Q: What does r2SCAN+U ΔSCF, scaled to measurement give for BaMgPF in P4/nmm?
A: The lowest Ce³⁺ 4f–5d absorption energy is 2.99 eV and the Eem(Ce³⁺, 5d → 4f) is 2.76 eV.

Q: What does r2SCAN+U ΔSCF, scaled to measurement give for TlLaP₂S₆ in P2₁/c?
A: The lowest Ce³⁺ 4f–5d absorption energy is 3.28 eV and the Eem(Ce³⁺, 5d → 4f) is 2.81 eV.